Q: What does DFT (r2SCAN) give for Ga₃LaMg₉ [No. 12]?
A: The electric field gradient V_zz at La is -4.63 ×10²¹ V/m², the η_Q(La) is 0.19, the magnitude of e²qQ/h at the La site is 23.1 MHz and the highest La NQR frequency is 4.93 MHz.

Q: What does DFT (r2SCAN) give for Ga₃HfIr₄Y₂ [No. 115]?
A: The ρλ along the worst axis is 47.9 ×10⁻¹⁶ Ω m².